Calculated properties

r2SCAN+rVV10 predicts that the reaction Si-H + NH3 → Si-NH2 + H2 of one molecule with one Si-H bond in hydrogenated amorphous Si network (H₁₂Si₁₀₈) in which 10% of the atoms are H (attack on Si at one representative 1.5 Å bond, its nearest-neighbour distances being 1.50 Å to H and 2.35, 2.36 and 2.36 Å to Si, with the outgoing H attached to 1 Si) (remark: this method missed its lab check on reaction energies; a learned potential made the glass; some cells of the glass have a lower form) has a ΔG of reaction with the byproduct outgassed at 25 °C, 1 bar per gas of 0.00 eV, a ΔG of reaction with the byproduct outgassed at 400 °C, 1 bar per gas of 0.11 eV and a ΔG of reaction with the byproduct outgassed at 900 °C, 1 bar per gas of 0.20 eV.